Calculated properties

α-MoO3, Sb_Mo defect by r2SCAN+rVV10 with HSE06 band edges => transition level above valence band (0/-1) 2.04 eV, transition level below conduction band (0/-1) 1.23 eV